Na on Ga's site in wurtzite GaN in P63mc (charge 0, spin 1, about Cs symmetry, nucleus: Ga with 4 N at 1.93 to 1.94 Å, 1.94 Å from the atom with the most spin, mean of 2 alike, the higher in isotropic coupling's size of 2 such) was studied in DD-PBE0 on HSE06 geometries, where its quadrupole coupling eQVzz/h of ⁶⁹Ga equals 13.7 MHz and its net spin on the atom (in its Voronoi cell) equals -0.006 electrons.

Within PBEsol on HSE06 geometries, fluorine on the oxygen site adjacent to a gallium vacancy defect in monoclinic Ga₂O₃ (charge -1, spin 1/2, on the Ga site with 4 O at a mean 1.84 Å and the O site with 3 Ga at a mean 1.91 Å, about Cs symmetry, nucleus: Ga with 4 O at 1.82 to 1.86 Å, 4.28 Å from the atom with the most spin) is found to have a quadrupole coupling eQVzz/h of ⁶⁹Ga of 15.1 MHz and a net spin on the atom (in its Voronoi cell) of 0.000 electrons.